transition-state theory on r²SCAN+rVV10 run on hydroxylated wurtzite ZnO(0001), with 5.6 bridging OH per nm², reaction aniline → NHPh* + H* (by N-H scission), 1.08 nm² cell, gas at 10 Pa (remark: this method missed its lab check on sticking probabilities; includes a rearrangement of the surface; the polar slab has an unscreened field) finished: log10 of the prefactor of the reaction from the adsorbed state in s⁻¹ at 250 °C = 13.1, log10 of the rate constant from the adsorbed state in s⁻¹ at 250 °C = 10.5
HSE06 run on 4H-SiC (P63mc, #186), B_C–C_i center, 4H polytype, charge 0, spin 1/2, on the quasi-cubic site of C, about Cs symmetry, nucleus: C with 1 B at 1.39 Å and 2 Si at 1.77 Å, with the most spin (remark: this charge is never the stable one) finished: A(¹³C) principal value (smallest in magnitude) = 16.9 MHz, ¹³C hyperfine principal value A_2 (intermediate in magnitude) = 17.7 MHz, A(¹³C) principal value (largest in magnitude) = 152 MHz, core-polarization contribution to the ¹³C isotropic hyperfine coupling constant = -51.7 MHz
r²SCAN+rVV10 run on 2-atom molybdenum nucleus on α-cristobalite SiO2(101) bearing 4.9 single (non-geminal) silanols per nm² (remark: this method missed its lab check; reactions weren't searched for, so a lower one may exist) finished: energy of the configuration with broken surface bonds relative to the lowest-energy intact one = -1.85 eV
binary-encounter-Bethe (BEB) theory on Hartree-Fock orbitals with an ωB97M-V threshold run on gaseous Mn(MeCp)(CO)2, name: dicarbonyl(methylcyclopentadienyl)manganese (remark: not checked against measurements; Hartree-Fock's electronic state may differ from DFT's; a ground state's spin is unsure) finished: total electron ionization (EI) cross-section maximum = 20.4 Å², electron ionization (EI) cross-section peak energy = 86 eV
r²SCAN+rVV10 run on polar orthorhombic (Pca21) HfO2 with La on 3.12% of the cation sites and Nb on 3.12% of the cation sites, fully relaxed, single Hf30LaNbO64 SQS finished: effective coordination number of La = 6.8, average length of bonds to La = 2.360 Å, effective coordination number of Hf = 6.7, average length of bonds to Hf = 2.132 Å, effective coordination number of Nb = 6.4, average length of bonds to Nb = 2.046 Å
r²SCAN+rVV10 run on tetragonal P42/nmc HfO2 with Sc and Nb substituting 6.25% and 6.25% of the cations, respectively, fully relaxed, single Hf28Sc2Nb2O64 SQS finished: unit-cell volume per cation site = 33.03 Å^3
HSE06 on r²SCAN geometries run on amorphous ternary oxide containing indium and gallium in a mole ratio of 3 to 1, O atom (bonded to 3 In at 2.06 to 2.11 Å) (the lower in coupling of 2 such), sample 2, generated by quenching, no defect introduced (remark: such values missed their lab check; a learned potential made the glass) finished: C_Q(¹⁷O) = 5.41 MHz
HSE06 run on interstitial oxygen in an m-HfO2(010) stack contacted on both sides by TiN(001) electrodes, with an O excess of 3.7 nm⁻², at a depth of 2.3 Å into the electrode from interface 1, 9.4×10¹³ cm⁻² (remark: one site in one model; the defect moves or rebonds away from this site; not checked against measurements) finished: E_f(E_F,electrode) relative to molecular O2 = 1.03 eV